Calculated properties

Crystal, Space group, Case, Method, Remark, Result
CaSmHf3N5, R3m, -, r²SCAN, -, V/N 12.9 Å3/atom
Mg3Ga10Ge3P16, P-43n, -, HSE06, -, calculated bandgap 2.30 eV
CsTi9Sb6Te6, P-31m, -, r²SCAN+rVV10, -, incompressibility 29 GPa
Sc4In2N3, R-3m, -, r²SCAN, -, V/N 15.4 Å3/atom
FeCoAlGe, F-43m, -, r²SCAN, -, calculated bandgap 0.00 eV
Ni2PtN (010), Cmcm, no spin, PBEsol, -, E_surf 1.21 J/m2
Hf5S8 (0001), R-3m, slab: large, the study of adsorption in BEEF-vdW (on RPBE's structures), -, BEEF-vdW error estimate for E_ads(H) 0.12 eV
Ba4Ni3V(P2O7)4, P1, -, r²SCAN+U, -, V/N 13.0 Å3/atom
YHf2NbC2N2, R-3m, -, r²SCAN, -, modulus of rigidity 179 GPa; elastic modulus (E) 431 GPa
CsAgHfTe3, P21/m, elements: metals, r²SCAN+rVV10, -, minimum swap energy ΔE_swap over pairs of unlike atoms 1.58 eV
CsSnSe2S (100), P-1, -, r²SCAN+rVV10, -, E_surf 0.29 J/m2
Ti11Mo5N15, P4mm, "neutral vacancy on the N sublattice, N-rich", r²SCAN, -, E_form 0.95 eV
PdPt3Pb4, P21/m, (10-2) surface, r²SCAN, perhaps lowered by a distortion, E_surf 0.66 J/m2
ordered SrHf0.5Zr0.5O3, P21/c, -, G0W0 from r²SCAN (with r²SCAN's spin-orbit coupling added), -, "calculated E_g^dir (G0W0+SOC) 6.19 eV; calculated E_g,dir − E_g (G0W0+SOC) 0.00 eV"
Pd2AuPb (100), P4/mmm, -, r²SCAN, -, E_surf 0.87 J/m2
Ti8Ge16O47Te, P1, -, HSE06, -, calculated SOC-corrected band gap 2.64 eV; calculated density 4.27 g/cc; energy above the convex hull of competing phases 55 meV per atom
chalcopyrite copper aluminium disulphide (110), I-42d, -, RPBE, -, energy of adsorption of NH3 (GGA-RPBE) -1.22 eV
WB2S4 (01-16), P3m1, -, r²SCAN+rVV10, may be polar, E_surf 0.92 J/m2
NaZr3Pd2N, Fd-3m, -, PBEsol, -, incompressibility 130 GPa
MoRu7 (10-12), P-6m2, -, r²SCAN, -, E_surf 3.17 J/m2
Sc2Zr3In10Pb5 (101), F222, -, r²SCAN, -, workfunction 3.89 eV
Be2Ge2AsP3, C2, -, r²SCAN, -, magnetic moment 0.00 Bohr magnetons per atom
Ba3Ga4O6(AsO4)2, P321, -, HSE06, -, calculated minimum direct energy gap 4.32 eV
PbHg10Ge4Te20, I-4, -, r²SCAN+rVV10, -, calculated density 7.25 g/cc; energy above the convex hull of competing phases 26 meV per atom; E_coh 2.32 eV per atom